Computed values

Calculations on Rh2B(211) surface (I4/mcm) with DFT (PBE) yield a surface energy of 1.44 J/m².